Calculated properties

Sn3SiC (space group Cm) by SevenNet-l3i5 (machine-learned potential) → lowest zone-center optical phonon frequency (negative if imaginary) 37.04 cm⁻¹
Cu2AgCo2 (space group I4mm) by EAM (force field) → lowest zone-center optical phonon frequency (negative if imaginary) 83.47 cm⁻¹
SrAgIn (space group P-62m) by PET-MAD-S 1.6 (machine-learned potential) → lowest zone-center optical phonon frequency (negative if imaginary) 58.67 cm⁻¹
Au2SrS2 (space group P-3m1) by DFT-PBEsol → lowest zone-center optical phonon frequency (negative if imaginary) 34.50 cm⁻¹
BiScS (space group P4/nmm) by DFT-PBEsol → lowest zone-center optical phonon frequency (negative if imaginary) -92.09 cm⁻¹
In2Au4Ba3 (space group C2/m) by PET-OMAD-S (machine-learned potential) → lowest zone-center optical phonon frequency (negative if imaginary) 40.97 cm⁻¹
NiZr2Si2 (space group Immm) by PET-OMat-S (machine-learned potential) → lowest zone-center optical phonon frequency (negative if imaginary) 152.8 cm⁻¹
BaSBr (space group C2/m) by PET-MAD-S 1.6 (machine-learned potential) → lowest zone-center optical phonon frequency (negative if imaginary) 25.25 cm⁻¹
Zr4MgN5 (space group Immm) by PET-MAD-S 1.6 (machine-learned potential) → lowest zone-center optical phonon frequency (negative if imaginary) 136.5 cm⁻¹
SnIn3Ag12 (space group P4/mmm) by PET-OMat-S (machine-learned potential) → lowest zone-center optical phonon frequency (negative if imaginary) 32.18 cm⁻¹
W5Ta4 (space group I4/mmm) by EAM (force field) → lowest zone-center optical phonon frequency (negative if imaginary) 84.80 cm⁻¹
TiMnIrRu (space group P42/mmc) by PET-OMat-S (machine-learned potential) → lowest zone-center optical phonon frequency (negative if imaginary) 104.1 cm⁻¹